Calculated properties

Fe4Co4Ni5 [I4/m], neutral vacant iron site, 26-atom supercell, referenced to the pure elements; vdW-DF2 (remark: doubtful: it includes the strain energy of another functional's geometry); formation energy E_f 0.67 eV